First-principles data

Calculations on Zn2Cd2Mg2SeS5 (P1) with DFT-HSE06 yield an incompressibility of 62 GPa.
Calculations on Mg4La2AlInO2 (I4/mmm) with DFT-PBEsol yield an incompressibility of 68 GPa.